DFT results

PdPtCo₂Ge₂ [P4mm, No. 99], neutral Ge on the Co site (Ge_Co), 24-site supercell, all Δμ = 0 relative to the elemental phases; r2SCAN; defect formation energy: 0.60 eV
AgInSeO₅ [C2/c, No. 15], neutral O vacancy (V_O) (3-fold site), 32-site supercell, all Δμ = 0 relative to the elemental phases; r2SCAN; defect formation energy: 2.84 eV
SrY2F8 [P4/mmm], neutral Y interstitial, 33-atom cell, from the pure elements; SCAN+rVV10 (remark: doubtful: it includes the strain energy of another functional's geometry); defect formation energy: 2.29 eV
Cu₅Ge [Cmmm, No. 65], neutral Cu on the Ge site (Cu_Ge), in the germanium-rich limit, using a cell of 36 atoms; rVV10 (remark: doubtful: it includes the strain energy of another functional's geometry); defect formation energy: -0.55 eV
Nb₃ReSe₈, neutral Se vacancy (V_Se) (site 3 of 4) in a sheet, 36-site supercell, all Δμ = 0 relative to the elemental phases; r2SCAN (remark: doubtful: it includes the strain energy of another functional's geometry); defect formation energy: 2.69 eV
Ta2CN [Cmc21], neutral Ta vacancy, 32-atom cell, from the pure elements; r2SCAN-L (remark: doubtful: it includes the strain energy of another functional's geometry); defect formation energy: 3.78 eV
CuGa4AlO8 [F-43m], neutral O vacancy (next to 1 Al and 3 Ga), 28-atom cell, from the pure elements; r2SCAN; defect formation energy: 6.12 eV
Ga₅Al₃As₂Sb₆ [Pm, No. 6], neutral Al vacancy (V_Al) (next to 2 As and 2 Sb), 32-site supercell, all Δμ = 0 relative to the elemental phases; SOGGA (remark: doubtful); defect formation energy: 2.25 eV
Zr3Mn8Ga [P3m1], neutral Mn vacancy (next to 6 Mn), 36-atom cell, from the pure elements; r2SCAN (remark: doubtful: it includes the strain energy of another functional's geometry); defect formation energy: 1.13 eV
CuHf₂Bi₃ [P4̄m2, No. 115], neutral Bi vacancy (V_Bi) (5-fold site), 24-site supercell, all Δμ = 0 relative to the elemental phases; HSE06 (remark: doubtful: it includes the strain energy of another functional's geometry); defect formation energy: 2.49 eV
Pb₇SSe₄Te₂ [I4mm, No. 107], neutral Pb vacancy (V_Pb) (site 3 of 7), 28-site supercell, all Δμ = 0 relative to the elemental phases; r2SCAN; defect formation energy: 1.70 eV
Ga₅Al₃N₄P₄ [R3m, No. 160], neutral P vacancy (V_P) (next to 1 Al and 3 Ga), 48-site supercell, all Δμ = 0 relative to the elemental phases; PBEsol; defect formation energy: 1.30 eV
ordered Ta₀.₁₂₅Nb₀.₈₇₅ [I4/mmm, No. 139], neutral Nb vacancy (V_Nb) (site 1 of 3), in the tantalum-rich limit, using a cell of 32 atoms; HSE06 (remark: doubtful: it includes the strain energy of another functional's geometry); defect formation energy: 3.26 eV
MoVS₃Se [Pmm2, No. 25], neutral S on the Se site (S_Se), 24-site supercell, all Δμ = 0 relative to the elemental phases; PET-OMat-S (machine-learned potential) (remark: doubtful: it includes the strain energy of another functional's geometry); defect formation energy: -0.36 eV
Sn₃Ge₃Si [P1, No. 1], neutral Si vacancy (V_Si) (site 1 of 2), 42-site supercell, all Δμ = 0 relative to the elemental phases; LDA (remark: doubtful: it includes the strain energy of another functional's geometry); defect formation energy: 1.88 eV
Zr₂Pd₉Cu [P4/mmm, No. 123], neutral Zr vacancy (V_Zr), 24-site supercell, all Δμ = 0 relative to the elemental phases; HSE06 (remark: doubtful: it includes the strain energy of another functional's geometry); defect formation energy: 5.73 eV
Cd₃ZnSe₂Te₂ [Pmm2, No. 25], neutral Te vacancy (V_Te) (next to 2 Cd and 2 Zn), 32-site supercell, all Δμ = 0 relative to the elemental phases; PBEsol; defect formation energy: 2.38 eV
Pb8S5SeTe2 [P2/m], neutral Se-on-Pb antisite (next to 4 S and 2 Te), 32-atom cell, from the pure elements; vdW-DF (remark: doubtful: it includes the strain energy of another functional's geometry); defect formation energy: 2.42 eV
HgZn₄STe₄ [Cm, No. 8], neutral Zn vacancy (V_Zn) (next to 1 S), 30-site supercell, all Δμ = 0 relative to the elemental phases; r2SCAN+SOC (remark: doubtful: it includes the strain energy of another functional's geometry); defect formation energy: 2.58 eV
O3-NaTiS₂, neutral H in an interstitial position (Hᵢ), 28-site supercell, all Δμ = 0 relative to the elemental phases; PBEsol; defect formation energy: 1.00 eV
Ti6VSb2 [P-62m], neutral V-on-Sb antisite, 27-atom cell, from the pure elements; HSE06 (remark: doubtful: it includes the strain energy of another functional's geometry); defect formation energy: 2.57 eV
Zr₂Pt₃S₅Se₅ [P3m1, No. 156], neutral interstitial Se (Seᵢ), 45-site supercell, all Δμ = 0 relative to the elemental phases; r2SCAN+D3(BJ); defect formation energy: 1.76 eV
YbOs2 [P63/mmc], neutral Os vacancy (12-fold site), 36-atom cell, Yb-rich; MS-PBEl (remark: doubtful: it includes the strain energy of another functional's geometry); defect formation energy: 1.99 eV
MgCd₄S₃Se₂ [P1, No. 1], neutral Se vacancy (V_Se) (next to 2 Cd and 2 Mg), 30-site supercell, all Δμ = 0 relative to the elemental phases; PBEsol; defect formation energy: 3.11 eV